DFT results

Q: What does DFT (r2SCAN) give for AlV<sub>8</sub>N<sub>9</sub> (#166)?
A: The average volume per atom is 8 A^3/atom.